Calculated properties

* gas-phase dissociation RhCp(chd)⁺ → RhCp⁺ + chd, chd: 1,3-cyclohexadiene: ωB97M-V//ωB97X-D3(BJ) (remark: not checked against measurements) reaction energy for dissociation at 0 K 3.04 eV